{"compound": "InGaZnO4 in the amorphous state", "system": "O atom (bonded to 3 In; 3.04 Å from the defect) at an O vacancy holding one H (charge +1; as H on metal; the missing O was bonded to 2 In and 1 Ga; nearest metals Ga at 1.9 Å, In at 2.1 Å, In at 2.7 Å, In at 3.5 Å and In at 3.6 Å)", "method": "r²SCAN", "remark": "such values missed their lab check; a learned potential made the glass", "¹⁷O C_Q [MHz]": 5.78, "asymmetry parameter of the nuclear quadrupole interaction": 0.65}